DFT results

crystal & symmetry & system & method & result \\
\hline
TaNbCN & Pmm2 & +2% uniaxial strain along [010], other dimensions held & GGA-PBE & mean distance to the nearest neighbour 2.252 Å; shortest distance from N to its first shell of neighbours 2.236 Å; longest distance from N to its first shell of neighbours 2.289 Å \\
MgVAsO$_6$ & Cm & uniaxial strain ∥ [001]: +1.5%, transverse dimensions constant & r²SCAN & mean distance to the nearest neighbour 1.736 Å; shortest distance from As to its first shell of neighbours 1.653 Å; longest distance from As to its first shell of neighbours 1.870 Å \\